amorphous InGaZnO4 quenched at 270 K/ps, O atom (bonded to 1 In, 1 Ga and 2 Zn; 2.66 Å from the defect) at interstitial H (charge -1; as H on metal; nearest metals Ga at 1.6 Å, Zn at 2.5 Å, Zn at 2.8 Å, Ga at 3.1 Å and Ga at 3.2 Å) / LAK on r²SCAN geometries (remark: such values missed their lab check; a learned potential made the glass; usually not the lowest form at this charge) / ¹⁷O quadrupole coupling constant (C_Q): 3.61 MHz